[GGA-PBEsol] FrCsNaSb (space group P-3m1): mean electron mass = 0.12 m_e